First-principles data

Formula; Space group; Case; Method; Remark; Result
Cl4I2Li3Na3(110) slab; P2/m; 10.4 Å thick layer; GGA-PBE; -; electron affinity (EA) 2.28 eV
monoclinic CsHO4S; -; cesium-site rubidium (Rb_Cs), substituted fraction x = 1/4; r²SCAN; -; "a-axis length 8.093 Å; unit-cell parameter b 5.744 Å; c-axis lattice parameter 10.93 Å; doped-site bond distance d_avg, averaged over the 12 nearest neighbours 3.238 Å; per-atom volume change ΔV/V_0 -2.700 %"
As3BiNi4(100) slab; Imm2; 7.3 Å thick layer; LDA; doubtful: it includes the strain energy of another functional's geometry; γ_surf 1.06 J/m²
AgGaOS; Pmm2; -; PBE+D3(BJ); -; "G_H 18.92 GPa; VRH Young's modulus 52.79 GPa"
IrCo2Ag; Pmmm; (110) surface, 4.3 Å film; GGA-PBEsol; -; γ_surf 1.92 J/m²
zinc-blende InSb; F-43m; antimony-site silicon (Si_Sb), substituted fraction x = 1/16; GGA-PBEsol; doubtful; substitution energy E_sub 0.87 eV
TaNbAl6; C2/m; -; MACE-MPA-0 (machine-learned potential); -; average volume per atom 15.3 Å^3/atom
B8MnV(110) slab; P2/m; 4.9 Å thick layer; GGA-PBE; doubtful; density of states within about 0.2 eV of the Fermi energy 0.270 states/eV per atom
Al2N3Y; P21/m; -; GGA-PBEsol; -; average volume per atom 10.6 Å^3/atom
ordered Sc0.25Al0.75N; Pm-3m; -; SevenNet-0 (machine-learned potential); -; Debye temperature (elastic) 1010 K
AlAs3Ga3In2P3; Cm; -; GFN1-xTB (tight binding); -; B_0 66 GPa
FeSb2; -; (010) film, about 13 Å thick; GGA-PBE; -; "density of states within about 0.2 eV of the Fermi energy 0.824 states/eV per atom; spin polarization near E_F -28.22 %; highest spin moment of any atom 1.979 μB"
antifluorite K2O; Fm-3m; -; HSE06@PBE; -; "theoretical largest energy gap near the Fermi level 3.324 eV; theoretical HOMO-LUMO energy gap ΔE_HL 3.324 eV"
GaIn2P3(010) slab; Imm2; 12.1 Å thick layer; GGA-PBEsol; -; E_vac − E_VBM 5.08 eV
RuTa; R-3m; -; r²SCAN; -; "density of states within about 0.2 eV of the Fermi energy 1.094 states/eV per atom; mean Fermi speed 4.365 10⁵ m/s"
Al5Mo; R-3c; neutral molybdenum-on-aluminum antisite defect (Mo_Al) (next to 10 Al and 2 Mo), 48-atom host supercell, Al-rich regime; r²SCAN; -; E_f 2.39 eV